Computed values

a-SiO2 in the dried state (surface concentration of free OH: 1.4/nm²) with Si sites that are strained and exposed, HfCl4 adsorbed on a full inhibitor layer of butanethiol (bound by BuSH → C4H9S* + H*; 0.7 per nm²), cell footprint 1.45 nm² by ωB97M-V//r²SCAN+rVV10 (remark: not checked against measurements; one patch of a glass that a learned potential made; the slab has a lower form) → molecular adsorption energy, E(surface + molecule) − E(surface) − E(molecule) -1.16 eV